Ni$_4$Cu$_3$Al$_7$ (P3m1) by MACE-MPA-0 (machine-learned potential) (remark: without LO-TO splitting) -> ω$_{max}$(Γ) 334 cm-1
ordered Sc$_{0.5}$Al$_{0.5}$N (P4/mmm), under biaxial strain of -1.6% in the (110) plane by HSE03 -> calculated energy gap 1.53 eV